Computed values

[r²SCAN+rVV10] monoclinic Zr₂AsSe₆ (C2/m) (remark: metallic, and in good metals electrons carry most of the heat): B/G ratio = 2.57, P-wave velocity V_P = 3.04 km/s, transverse speed of sound = 1.54 km/s, average sound speed v_avg = 1.73 km/s, Debye temperature (Θ_D) = 175 K, κ_ph,min = 0.39 W/m·K
[r2SCAN] tetragonal LuNi₄As₂ (P4₂/mnm) (remark: metallic, and in good metals electrons carry most of the heat): B/G ratio = 2.44, P-wave velocity V_P = 5.11 km/s, transverse speed of sound = 2.63 km/s, average sound speed v_avg = 2.95 km/s, Debye temperature (Θ_D) = 368 K, κ_ph,min = 1.0 W/m·K
[r2SCAN] CaMg4S5 (C2/m): B/G ratio = 1.45, P-wave velocity V_P = 7.34 km/s, transverse speed of sound = 4.40 km/s, average sound speed v_avg = 4.87 km/s, Debye temperature (Θ_D) = 546 K, κ_ph,min = 1.3 W/m·K
[r2SCAN] Tb2Tl (Pmmn) (remark: metallic, and in good metals electrons carry most of the heat): B/G ratio = 2.14, P-wave velocity V_P = 3.04 km/s, transverse speed of sound = 1.63 km/s, average sound speed v_avg = 1.82 km/s, Debye temperature (Θ_D) = 178 K, κ_ph,min = 0.38 W/m·K
[r2SCAN] hexagonal Mn₄GaSiC₂ (P6̄m2) (remark: metallic, and in good metals electrons carry most of the heat): B/G ratio = 2.07, P-wave velocity V_P = 6.67 km/s, transverse speed of sound = 3.61 km/s, average sound speed v_avg = 4.03 km/s, Debye temperature (Θ_D) = 542 K, κ_ph,min = 1.6 W/m·K
[r2SCAN] monoclinic Ti₂CoSi₂ (C2/m) (remark: metallic, and in good metals electrons carry most of the heat): B/G ratio = 1.68, P-wave velocity V_P = 7.69 km/s, transverse speed of sound = 4.43 km/s, average sound speed v_avg = 4.92 km/s, Debye temperature (Θ_D) = 611 K, κ_ph,min = 1.6 W/m·K
[r2SCAN] SrSi23 (Pm-3n) (remark: metallic, and in good metals electrons carry most of the heat): B/G ratio = 1.53, P-wave velocity V_P = 8.23 km/s, transverse speed of sound = 4.86 km/s, average sound speed v_avg = 5.38 km/s, Debye temperature (Θ_D) = 571 K, κ_ph,min = 1.3 W/m·K
[r2SCAN] monoclinic YSc₄S₄ (C2/m) (remark: metallic, and in good metals electrons carry most of the heat): B/G ratio = 1.93, P-wave velocity V_P = 6.34 km/s, transverse speed of sound = 3.51 km/s, average sound speed v_avg = 3.91 km/s, Debye temperature (Θ_D) = 431 K, κ_ph,min = 1.0 W/m·K
[r2SCAN] tetragonal Ca₄SbAsO (I4mm): B/G ratio = 1.38, P-wave velocity V_P = 5.40 km/s, transverse speed of sound = 3.27 km/s, average sound speed v_avg = 3.62 km/s, Debye temperature (Θ_D) = 372 K, κ_ph,min = 0.79 W/m·K
[r²SCAN+rVV10] monoclinic Hf₂ZrS₆ (C2/m): B/G ratio = 1.80, P-wave velocity V_P = 3.54 km/s, transverse speed of sound = 2.00 km/s, average sound speed v_avg = 2.22 km/s, Debye temperature (Θ_D) = 232 K, κ_ph,min = 0.52 W/m·K
[r2SCAN] Y2Pd5Au (I4/mmm) (remark: metallic, and in good metals electrons carry most of the heat): B/G ratio = 2.16, P-wave velocity V_P = 4.55 km/s, transverse speed of sound = 2.43 km/s, average sound speed v_avg = 2.72 km/s, Debye temperature (Θ_D) = 312 K, κ_ph,min = 0.78 W/m·K
[r2SCAN] rhombohedral V₅Ga₂C₃ (R3̄m) (remark: metallic, and in good metals electrons carry most of the heat): B/G ratio = 1.43, P-wave velocity V_P = 7.87 km/s, transverse speed of sound = 4.73 km/s, average sound speed v_avg = 5.24 km/s, Debye temperature (Θ_D) = 697 K, κ_ph,min = 1.9 W/m·K